Computed values

Q: What does PW91 give for a nanosheet of GeSe (uniaxial ε = +3% along the shortest lattice translation) (remark: doubtful: the k-points may have missed a band edge, or a crossing of bands)?
A: The E_vac − E_VBM is 4.79 eV.

Q: What does DFT-PBEsol give for a nanosheet of HfZrSnS6 (biaxial strain ε_∥ = -1.2%)?
A: The E_vac − E_VBM is 6.55 eV.

Q: What does BLYP give for a nanosheet of PbPSe3?
A: The E_vac − E_VBM is 5.58 eV.

Task: estimate the HSE06@PBE result for a nanosheet of Mg2SnBr6 (biaxial strain ε_∥ = +3%).
Answer: E_vac − E_VBM 7.15 eV